Calculated properties

| compound | symmetry | method | enthalpy of mixing ΔH_mix from the Fm-3m end members CdTe and CdS [meV atom⁻¹] |
|---|---|---|---|
| Cd₂TeS | P4/mmm | PET-OMat-S (machine-learned potential) | 91.57 |